Computed values

amorphous Ga-Zn oxide (Ga:Zn = 2:1), Ga atom (neighbours O at 1.90, 1.91, 1.98 and 1.98 Å; H at 1.59 Å; nearest metal Ga at 2.89 Å; 1.59 Å from the defect) at interstitial H (charge -1; as H on metal; nearest metals Ga at 1.6 Å, Ga at 2.5 Å, Zn at 2.6 Å, Ga at 2.9 Å and Ga at 3.1 Å); r²SCAN (remark: not checked against measurements; a learned potential made the glass; usually not the lowest form at this charge; without the cell's charged background, about 0.2 eV higher per unit of positive charge; with the core hole its sign may differ); Ga 1s XPS binding energy shift (initial-state approximation) referenced to the mean of all Ga sites in the defect-free film -0.59 eV; ΔE_B(Ga 1s, initial state) with respect to the same site in the defect-free cell -0.74 eV
non-crystalline In-Ga oxide of metal composition In:Ga = 1:2, Ga atom (bonded to 6 O; to 5 O without the defect; 3.88 Å from the defect) at an O vacancy holding one H (charge -1; as H on metal; the missing O was bonded to 3 In and 1 Ga; nearest metals Ga at 1.8 Å, In at 2.2 Å, In at 2.4 Å, In at 2.7 Å and Ga at 2.8 Å); r²SCAN (remark: not checked against measurements; a learned potential made the glass; metals trap two of the electrons, and in HSE06 such forms are almost never as stable as charge +1; includes a lasting rearrangement of the glass; without the cell's charged background, about 0.2 eV higher per unit of positive charge; with the core hole its sign may differ); Ga 1s XPS binding energy shift (initial-state approximation) referenced to the mean of all Ga sites in the defect-free film -0.25 eV; ΔE_B(Ga 1s, initial state) with respect to the same site in the defect-free cell 0.03 eV
non-crystalline In-Ga oxide of metal composition In:Ga = 1:5, Ga atom (bonded to 4 O; 3.84 Å from the defect) at an O vacancy (charge +2; the missing O was bonded to 3 Ga; nearest metals Ga at 1.8 Å, Ga at 2.3 Å, Ga at 2.4 Å, Ga at 2.5 Å and In at 3.5 Å); r²SCAN (remark: not checked against measurements; a learned potential made the glass; without the cell's charged background, about 0.2 eV higher per unit of positive charge; with the core hole its sign may differ); Ga 1s XPS binding energy shift (initial-state approximation) referenced to the mean of all Ga sites in the defect-free film 0.30 eV; ΔE_B(Ga 1s, initial state) with respect to the same site in the defect-free cell 0.08 eV
non-crystalline Ga-Zn oxide of metal composition Ga:Zn = 1:1, Ga atom (bonded to 5 O; 3.01 Å from the defect) at interstitial H (charge -1; as a hydroxyl; nearest metals Zn at 2.5 Å, Ga at 2.6 Å, Ga at 2.6 Å, Zn at 2.7 Å and Zn at 2.9 Å); r²SCAN (remark: not checked against measurements; a learned potential made the glass; metals trap two of the electrons; without the cell's charged background, about 0.2 eV higher per unit of positive charge; with the core hole its sign may differ); Ga 1s XPS binding energy shift (initial-state approximation) referenced to the mean of all Ga sites in the defect-free film 0.09 eV; ΔE_B(Ga 1s, initial state) with respect to the same site in the defect-free cell 0.04 eV
non-crystalline Ga-Zn oxide of metal composition Ga:Zn = 5:1, Ga atom (bonded to 5 O; 2.90 Å from the defect) at interstitial H (charge -1; as a hydroxyl; nearest metals Ga at 2.4 Å, Ga at 2.5 Å, Ga at 2.6 Å, Ga at 2.6 Å and Ga at 2.9 Å); r²SCAN (remark: not checked against measurements; a learned potential made the glass; metals trap two of the electrons; includes a lasting rearrangement of the glass; without the cell's charged background, about 0.2 eV higher per unit of positive charge; with the core hole its sign may differ); Ga 1s XPS binding energy shift (initial-state approximation) referenced to the mean of all Ga sites in the defect-free film 0.27 eV; ΔE_B(Ga 1s, initial state) with respect to the same site in the defect-free cell 0.20 eV
amorphous Ga-Zn oxide (Ga:Zn = 1:2), Ga atom (neighbours O at 1.85, 1.86 and 1.93 Å; H at 1.57 Å; nearest metal Zn at 3.02 Å; 1.57 Å from the defect) at an O vacancy holding two H (charge 0; as two H on metals; the missing O was bonded to 1 Ga and 3 Zn; nearest metals Ga at 1.7 Å, Zn at 2.2 Å, Zn at 2.4 Å, Zn at 2.5 Å and Zn at 3.3 Å); r²SCAN (remark: not checked against measurements; a learned potential made the glass; includes a lasting rearrangement of the glass; with the core hole its sign may differ); Ga 1s XPS binding energy shift (initial-state approximation) referenced to the mean of all Ga sites in the defect-free film 0.25 eV; ΔE_B(Ga 1s, initial state) with respect to the same site in the defect-free cell 0.30 eV
a-Ga2O3, Ga atom (bonded to 5 O; 3.49 Å from the defect) at interstitial H (charge +1; as a hydroxyl; nearest metals Ga at 2.5 Å, Ga at 2.5 Å, Ga at 2.7 Å, Ga at 2.9 Å and Ga at 3.1 Å); r²SCAN (remark: not checked against measurements; a learned potential made the glass; without the cell's charged background, about 0.2 eV higher per unit of positive charge; with the core hole its sign may differ); Ga 1s XPS binding energy shift (initial-state approximation) referenced to the mean of all Ga sites in the defect-free film -0.15 eV; ΔE_B(Ga 1s, initial state) with respect to the same site in the defect-free cell 0.16 eV